{"compound": "PtS2 on InSe", "method": "r2SCAN+rVV10 with HSE06 band edges", "remark": "this method failed a lab check: barrier for holes", "valence band offset of InSe with respect to PtS2 [eV]": 0.407}